Calculated properties

With r²SCAN, we obtain for the (001) surface of Ba2TaN3 (space group C2/c) (19.7 Å film) an electron affinity χ of 1.46 eV.

With HSE, we obtain for a (010)-oriented orthorhombic In2TeMoO8 surface (space group Cmmm) (6.9 Å slab) an electron affinity χ of 4.35 eV.

With HSE06+D3(BJ), we obtain for P substituting for As in Sb4AsTe7 (space group P-3m1) (1 in 4) a near-Fermi-level density of states (DOS, window half-width ≈ 0.4 eV) of 0.323 states/eV per atom.

With PBEsol+D3(BJ), we obtain for tetragonal Ca2ZnNBi (space group P4/mmm) a computed Eg of 0.00 eV.

With r²SCAN+D3(BJ), we obtain for Se at the S position (site 2 of 4) in monoclinic ordered Hf0.25Zr0.75S2 (space group P2/m) (1 of 24 replaced) a cell parameter a of 8.634 angstrom, a lattice parameter b of 3.667 angstrom, a unit-cell parameter c of 8.672 angstrom, an average bond length at the dopant site (3 nearest neighbors) of 2.677 angstrom and a change in average atomic volume of 0.501 %.

Calculations on the (100) surface of SrRh2Al2 (space group P4/nmm) (6.5 Å film) with LDA yield a near-Fermi-level density of states (DOS, window half-width ≈ 0.2 eV) of 0.491 states/eV per atom.

Calculations on hexagonal RhNiP (space group P-62m) with GGA-PBEsol yield a computed Eg of 0.00 eV.

Calculations on Cl substituting for O in Ba2MgMoO6 (space group Fm-3m) (1 in 24) with HSE (remark: doubtful: it includes the strain energy of another functional's geometry) yield a substitutional energy of 3.52 eV.

With r²SCAN, we obtain for a (100)-oriented orthorhombic Co3Si surface (space group Pmmn) (7.9 Å slab) a specific surface energy of 1.75 J/m2.

Calculations on a nanosheet of monoclinic HfMoSn2Se8 (space group C2/m) (layer count 1) with rVV10 (remark: not the ground state) yield an energy of cleavage of 0.42 J/m2.

With HSE, we obtain for stannite-type Cu2ZnGeTe4 (remark: doubtful) a computed width of the largest electronic gap close to EF of 0.393 eV.

Calculations on a (110)-oriented L21 YPd2Sn surface (9.5 Å slab) with GGA-PBEsol yield a work function Φ of 3.47 eV.